First-principles data

MACE-MPA-0 (machine-learned potential) run on monoclinic Mn3FeB3C [Pm] finished: G_VRH = 155.3 GPa, Hill-averaged Young's modulus = 380.5 GPa, Γ-point frequency of the computational cell's topmost phonon branch = 717.2 1/cm, Poisson's ratio (Voigt–Reuss–Hill average) = 0.225, polycrystalline longitudinal sound velocity = 7.784 km s⁻¹, vt (polycrystal) = 4.638 km s⁻¹
OFR2 run on orthorhombic Ru3Co5 [Cmm2], neutral vacant cobalt site (next to 6 Co and 6 Ru), 32-atom cell finished: density of states within about 0.4 eV of the Fermi energy = 1.258 states/eV per atom, spin polarization near EF = -7.97 %, cell spin magnetic moment = 26.4 μB, largest local spin magnetic moment μ_spin = 1.582 μB